Simulation summary

The reaction O-H* + Hf(NMe2)4 → O-Hf(NMe2)3* + HNMe2 (Hf(NMe2)4 = tetrakis(dimethylamido)hafnium) at a full inhibitor layer of (dimethylamino)dimethyl(3,3,3-trifluoropropyl)silane (bound by SiMe2(C2H4CF3)(NMe2) + H* → SiC5H10F3* + C2H7N; 1.7 per nm²) on non-crystalline HfO2 with 6.7 surface OH groups per square nanometer (slab cell with a surface area of 1.19 nm²) was studied in r2SCAN+rVV10 (remark: a surface atom is drawn up, over an unknown barrier; one patch of a glass that a learned potential made), where its reacting H-N distance at the transition state equals 1.49 Å, its reacting Hf-O distance at the transition state equals 2.33 Å, its reacting O-H distance at the transition state equals 1.09 Å and its reacting Hf-N distance at the transition state equals 2.22 Å.
The reaction Hf(NMe2)4 → Hf(NMe2)3* + NMe2* (Hf(NMe2)4 = tetrakis(dimethylamido)hafnium) at a full inhibitor layer of butanethiol (bound by BuSH → C4H9S* + ½ H2; 5.3 per nm²) on W(110) with a (2×1) array of threefold-coordinated O adatoms at a coverage of 0.5 ML (slab cell with a surface area of 1.70 nm²) was studied in optB88-vdW//r2SCAN+rVV10 (remark: not checked against measurements; from a constrained structure, not a true saddle), where its transition-state energy (relative to the separated reactants) equals 5.38 eV and its activation barrier (from the adsorbed state) equals 6.21 eV.
Within rev-vdW-DF2//r2SCAN+rVV10, the reaction Ru(Et-chd)* + H2 → Ru(H2)* + Et-chd (with the co-reactant's H-H bond parted) on amorphous Ta2O5 with 4.7 OH per nm², carrying the product of Ru(PhEt)(Et-chd) → RuC8H12* + C8H10* (and then C8H10 leaves to the gas) (slab cell with a surface area of 1.27 nm²) (remark: not checked against measurements; a barrierless path may exist; a higher saddle may lie on the way; a lower path may exist; includes a rearrangement of the surface; one patch of a glass that a learned potential made; the precursor's own reaction is doubtful; the slab has a lower form) is found to have an activation barrier (from the adsorbed state) of 1.47 eV.
Within transition-state theory on optB88-vdW//r2SCAN+rVV10, MoCl5 adsorbed on a full inhibitor layer of isopropanol (bound by iPrOH → C3H7O* + ½ H2; 5.0 per nm²) on bare TiN(100) (1.78 nm² cell) (remark: not checked against measurements; each molecule is taken to wait as the bound ion; the adsorbed precursor is ionized, so this holds only at about one per cell; with estimated vibrations) is found to have a Arrhenius activation energy of molecular desorption (400 °C) of 1.84 eV, a log10 of the rate constant of molecular desorption in s⁻¹ (250 °C) of -0.9, a log10 of the rate constant of molecular desorption in s⁻¹ (400 °C) of 3.1 and a log10 of the rate constant of molecular desorption in s⁻¹ (550 °C) of 5.6.
The reaction Ru(tmm)(CO)3 → Ru(tmm)(CO)2* + CO (Ru(tmm)(CO)3 = tricarbonyl(trimethylenemethane)ruthenium) on OCH3-functionalized α-cristobalite SiO2(101) (4.9 groups nm⁻²) (slab cell with a surface area of 1.63 nm²) was studied in r2SCAN+rVV10, where its length of the new Ru-O bond in the product equals 2.32 Å.
The reaction Hf(NMe2)4 → Hf(NMe2)3* + NMe2* (Hf(NMe2)4 = tetrakis(dimethylamido)hafnium) at a full inhibitor layer of 1-octanethiol (bound by OctSH → C8H17S* + ½ H2; 5.7 per nm²) on clean Ru(0001) (slab cell with a surface area of 1.57 nm²) was studied in rev-vdW-DF2//r2SCAN+rVV10 (remark: not checked against measurements; from a constrained structure, not a true saddle), where its transition-state energy (relative to the separated reactants) equals 10.10 eV, its activation barrier (from the adsorbed state) equals 10.54 eV and its shift of the transition-state energy by the inhibitor (inhibited less uninhibited surface, each at its best site) equals 12.66 eV.
The reaction MoF6 → MoF5* + F* at a full inhibitor layer of acetic acid (bound by AcOH → C2H3O* + O* + ½ H2; 3.9 per nm²) on clean Mo(110) (slab cell with a surface area of 1.54 nm²) was studied in r2SCAN+rVV10 (remark: not checked against measurements; from a constrained structure, not a true saddle), where its transition-state energy (relative to the separated reactants) equals -1.52 eV and its shift of the transition-state energy by the inhibitor (inhibited less uninhibited surface, each at its best site) equals 1.87 eV.
The reaction [C4H9S]* + MoCl5 → Cl* + [C4H9S]MoCl4 at a full inhibitor layer of butanethiol (bound by BuSH + OH* → C4H9S* + H2O; 3.8 per nm²) on model Ru native oxide: disordered RuO2 overlayer on Ru(0001), 3.8 OH per nm² (slab cell with a surface area of 1.57 nm²) was studied in r2SCAN+rVV10 (remark: an unconfirmed saddle; one patch of a glass that a learned potential made), where its Bader charge of the reacting Ru atom at the transition state equals 1.66 e, its Bader charge of the reacting S atom at the transition state equals -0.15 e, its Bader charge of the reacting Mo atom at the transition state equals 1.97 e and its Bader charge of the reacting Cl atom at the transition state equals -0.59 e.
Within transition-state theory on r2SCAN+rVV10, the reaction [C6H6N]* + Ta(NtBu)(NMe2)3 → NMe2* + [C6H6N]Ta(NtBu)(NMe2)2 (Ta(NtBu)(NMe2)3 = (tert-butylimido)tris(dimethylamido)tantalum) at a full inhibitor layer of aniline (bound by aniline → C6H6N* + ½ H2; 5.4 per nm²), less one molecule per cell, on clean Cu(111) (1.48 nm² supercell, gas pressure 10 Pa) (remark: not checked against measurements; a surface atom is drawn up, over an unknown barrier; no saddle was found; the products lie above the transition state; with estimated vibrations) is found to have a log10 of the net rate per site in s⁻¹, ignoring competing reactions (150 °C) of -23.9, a log10 of the net rate per site in s⁻¹, ignoring competing reactions (250 °C) of -18.9 and a log10 of the net rate per site in s⁻¹, ignoring competing reactions (350 °C) of -15.5.
The reaction C5H13O2Si* + H2 → C5H14O2Si + H* at a full inhibitor layer of trimethoxy(propyl)silane (bound by Si(nPr)(OMe)3 → SiC5H13O2* + CH3O*; 1.3 per nm²) on clean (001) surface of C54-TiSi2 (slab cell with a surface area of 1.57 nm²) was studied in r2SCAN+rVV10 (remark: this method missed its lab check on layers' densities and losses; the slab has a lower form), where its reaction energy (from the separated reactants to the adsorbed products) equals 0.30 eV, its reaction energy (from the separated reactants to the separated products) equals 1.92 eV and its desorption energy of the gaseous product equals 1.62 eV.
The initial uptake of (2,4-dimethylpentadienyl)(ethylcyclopentadienyl)ruthenium with no inhibitor on a-WO3 vs. a-SiO2 substrate pair (the former modeling W native oxide with 4.1 OH/nm², the latter with 4.1 OH/nm²) (gas-phase precursor at a pressure of 10 Pa) was studied in transition-state theory on HSE06-D3(BJ)//r2SCAN+rVV10 (no better than guessing on published processes) (remark: r2SCAN+rVV10 missed its lab check on sticking probabilities; first steps on ideal surfaces, not a film's selectivity; one patch of a glass that a learned potential made; the limits are for a further step that takes 1 s or no time; the slab has a lower form; this approach missed its lab check on selectivity; uptake on SiO2 is rough), where its lower limit of log10 of the uptake rate on oxidised W over that on SiO2 (150 °C) equals -0.1 and its upper limit of log10 of the uptake rate on oxidised W over that on SiO2 (150 °C) equals 7.9.
The reaction Hf(NMe2)4 → Hf(NMe2)3* + NMe2* (Hf(NMe2)4 = tetrakis(dimethylamido)hafnium) at a full inhibitor layer of butanethiol (bound by BuSH → C4H9S* + ½ H2; 7.0 per nm²) on clean Rh(111) (0.99 nm² supercell, gas pressure 10 Pa) was studied in transition-state theory on rev-vdW-DF2//r2SCAN+rVV10 (remark: not checked against measurements; a structure isn't fully relaxed; a surface atom is drawn up, over an unknown barrier; from a constrained structure, not a true saddle; its electronic state is in doubt; r2SCAN+rVV10's magnetism here may be an artefact; the final products' energy is unknown; the top may be a constrained point on the way into the layer; with estimated vibrations), where its log10 of the net rate per site in s⁻¹, ignoring competing reactions (150 °C) equals -63.9, its log10 of the net rate per site in s⁻¹, ignoring competing reactions (250 °C) equals -53.0 and its log10 of the net rate per site in s⁻¹, ignoring competing reactions (350 °C) equals -45.5.
Within rev-vdW-DF2//r2SCAN+rVV10, the reaction RuCpEt(CO)2 → C9H9O2Ru* + H* (by C-H scission, on the surface's metal atoms; RuCpEt(CO)2 = dicarbonyl(cyclopentadienyl)(ethyl)ruthenium) on distorted bare cubic TaN(100) surface (slab cell with a surface area of 1.54 nm²) (remark: not checked against measurements; a structure isn't fully relaxed; its electronic state is in doubt; the ideal slab's distortion is peculiar to this cell) is found to have a reaction energy (from the separated reactants to the adsorbed products) of -2.65 eV.
The reaction O-H* + Ru(PhEt)(Et-chd) → O-Ru(Et-chd)(PhEt·H)* (Ru(PhEt)(Et-chd) = (1-ethyl-1,4-cyclohexadiene)(ethylbenzene)ruthenium) on OH-terminated a-MoO3 (4.1 OH/nm²) as a model for molybdenum native oxide (slab cell with a surface area of 1.46 nm²) was studied in HSE06-D3(BJ)//r2SCAN+rVV10 (remark: not checked against measurements; one patch of a glass that a learned potential made), where its reaction energy (from the separated reactants to the adsorbed products) equals -1.40 eV.
The reaction Si-H* + Hf(MeCp)2Me(OMe) → Si-Hf(MeCp)2(OMe)* + CH4 (Hf(MeCp)2Me(OMe) = methoxo(methyl)bis(methylcyclopentadienyl)hafnium) on H-passivated 4H-SiC(0001) with one H atom per top-layer Si (0.98 nm² supercell, gas pressure 10 Pa) was studied in transition-state theory on r2SCAN+rVV10 (remark: this method missed its lab check on sticking probabilities; a lower path may exist; on the hexagonally stacked one of this polytype's two terraces), where its Arrhenius activation energy of the reaction from the adsorbed state (250 °C) equals 2.39 eV, its log10 of the prefactor of the reaction from the adsorbed state in s⁻¹ (250 °C) equals 11.7, its log10 of the rate constant of the reaction from the adsorbed state in s⁻¹ (250 °C) equals -11.3, its log10 of the reverse rate constant in s⁻¹ (250 °C) equals -3.2 and its log10 of the reaction probability per collision (250 °C) equals -24.5.
Within optB88-vdW//r2SCAN+rVV10, the reaction Ru(acac)(CO)2* + H2 → RuH(CO)2* + Hacac on Cu2O(100) with 5.6 bridging OH per nm² (a model of copper's native oxide), carrying the product of O-H* + Ru(acac)2(CO)2 → O-Ru(acac)(CO)2* + Hacac (1.43 nm² cell) (remark: not checked against measurements; the precursor's own reaction is doubtful; the reference surface relaxed to a lower form; the surface rearranged as it relaxed) is found to have a reaction energy (from the separated reactants to the adsorbed products) of -0.70 eV, a reaction energy (from the separated reactants to the separated products) of 0.91 eV, a reaction energy (from the separated reactants to the separated products, with the surface annealed) of 0.79 eV and a desorption energy of the gaseous product of 1.61 eV.